First-principles data

[r²SCAN+rVV10] Ag6 Cu1 Pd5 Sn4 (Fmm2, no. 42) (remark: doubtful: it includes the strain energy of another functional's geometry): formation energy referenced to the Pmm2 phases of Cu3Ag3Sn2 and Ag3Pd3Sn2 = -13.33 meV/atom